Calculated properties

Compound; System; Method; Remark; ΔBE(Hf 4f7/2) vs. the substrate peak [eV]
fluorinated (-111) face of monoclinic-phase HfO2 carrying 18.3 fluorine atoms per square nanometer; "surface Hf atom (bonded to 3 O and 4 F, and to N of the adsorbate; 2.2 Å below the adsorbate-free surface's top heavy atom) beside intact adsorbed N2H4, coverage 0.76 per nm²"; PBEsol ΔSCF on r2SCAN+rVV10 geometries; "its lab check passed, but had no case like this; the surface is metastable, as it has a lower form; a bond of the surface opens; less sure for a transition metal in a compound"; 0.83